r²SCAN+rVV10 run on Cl5Pb2Tl (No. 14) finished: density = 6.09 g/cm³, energy above competing phases = -12 meV/atom, cohesive energy = 3.31 eV/atom
OFR2 run on Ga18TaTi6Zn3 (No. 99) finished: calculated band gap = 0.00 eV
r2SCAN run on N2O3Zr3(1-10) surface (No. 2) finished: ionization potential = 5.55 eV
r2SCAN run on Fe2ScSi2(103) surface (No. 139) finished: work function = 4.14 eV
r²SCAN+rVV10 run on Mo2O11V2 (No. 1) finished: density = 4.08 g/cm³, energy above competing phases = 22 meV/atom, cohesive energy = 5.81 eV/atom
r²SCAN+rVV10 run on Mg3ZnTe4 (Pmn21) finished: net magnetic moment = 0.00 μB per atom
r2SCAN run on PrCoGe2 (Cmcm), (110) surface finished: work function = 3.18 eV
HSE06 run on AuGaO5Sc2 (No. 187) finished: calculated least direct gap = 3.37 eV, calculated band gap with spin-orbit coupling = 2.68 eV
r2SCAN run on Al4C3LaN (No. 12) finished: volume = 12.5 Å³ per atom
r2SCAN run on Mo2TaW2 (No. 129) finished: bulk modulus = 278 GPa
r2SCAN run on C3K5N6Tl (No. 1) finished: net magnetic moment = 0.00 μB per atom
r2SCAN run on Co8Cu3Si8Ti3V5 (No. 25) finished: density = 6.27 g/cm³, energy above competing phases = 93 meV/atom, cohesive energy = 5.07 eV/atom